Within r²SCAN+rVV10, BaO(100) covered by LaCuOSe(102) is found to have a work of interfacial separation of 0.919 J m⁻², a shortest interfacial contact distance of 2.02 Å and an interface dipole Δ of 1.93 eV. Fm-3m Al(111) on Fm-3m Rh(111) was studied in r²SCAN+rVV10, where its work of interfacial separation equals 4.75 J m⁻², its shortest interfacial contact distance equals 2.33 Å and its contact potential across the interface equals -1.14 eV. HfC(100) covered by β-MoTe₂(001) was studied in r²SCAN+rVV10, where its work of interfacial separation equals 0.516 J m⁻², its shortest interfacial contact distance equals 3.10 Å and its contact potential across the interface equals 0.435 eV. Ba₃P₂O₈(011̄5) covered by cubic CdS(110) was studied in r²SCAN+rVV10, where its work of interfacial separation equals 0.547 J m⁻², its shortest interfacial contact distance equals 2.27 Å and its interface dipole Δ equals 0.959 eV. Within r²SCAN+rVV10, MnPt(001) covered by Au(100) is found to have a work of interfacial separation of 3.86 J m⁻², a shortest interfacial contact distance of 2.76 Å and a contact potential across the interface of 0.655 eV. Within r²SCAN+rVV10, P63/mmc Nb4AlC3(0001) on P3121 GaAsO4(0001) (remark: this method failed a lab check: work of separation) is found to have a work of interfacial separation of 3.27 J m⁻². Within r²SCAN+rVV10, SmRh(110) covered by Ir₃Si(101) is found to have a work of interfacial separation of 3.74 J m⁻², a shortest interfacial contact distance of 2.43 Å and a contact potential across the interface of 1.68 eV. Within r²SCAN+rVV10, Ag₃Sn(001) covered by NbB(001) is found to have a work of interfacial separation of 2.41 J m⁻², a shortest interfacial contact distance of 2.27 Å and a contact potential across the interface of -0.888 eV. Within r²SCAN+rVV10, MgTe(101̄0) covered by Nb₅N₆(0001) (remark: this method failed a lab check: work of separation) is found to have a work of interfacial separation of 1.50 J m⁻². I41/amd HfSiO4(100) on Fm-3m CaF2(111) was studied in r²SCAN+rVV10, where its work of interfacial separation equals 1.04 J m⁻², its shortest interfacial contact distance equals 2.05 Å and its interface dipole Δ equals 0.813 eV. P63/mmc Mg(0001) on Pm-3m ScRh3(100), fit 3 was studied in r²SCAN+rVV10, where its work of interfacial separation equals 3.70 J m⁻², its shortest interfacial contact distance equals 2.54 Å and its contact potential across the interface equals -1.06 eV. Within r²SCAN+rVV10, Ba₃V₂O₈(0001) covered by Mo₂N(001) (remark: this method failed a lab check: work of separation) is found to have a work of interfacial separation of 0.544 J m⁻².